crystal, symmetry, case, theory, V/N [Å³/atom]
orthorhombic TiNbCo4, Pmma, +1.6% (010) biaxial strain, GGA-PBEsol, 12.2